Calculations on trigonal TiNb3V8 (P3m1, no. 156) with r2SCAN meta-GGA yield a mean atomic volume of 15 Å3/atom.

Calculations on rhombohedral Cs2Cu3PdF12 (R-3m, no. 166) with r2SCAN meta-GGA yield a mean atomic volume of 16 Å3/atom.

Calculations on monoclinic Ba4Pd2Al3 (C2/m, no. 12) with r2SCAN meta-GGA yield a mean atomic volume of 31 Å3/atom.

Calculations on tetragonal Zr5MoZn4 (P4/mmm, no. 123) with r2SCAN meta-GGA yield a mean atomic volume of 19 Å3/atom.